* copper (Cu) (space group Fm-3m), Ta_Cu–S_Cu defect pair, cell with 108 lattice sites, actual separation 2.46 Å, nominal site separation 2.53 Å, 4 mutual host neighbours: r²SCAN minimum S-Cu distance 2.49 Å, off-center displacement of S 0.10 Å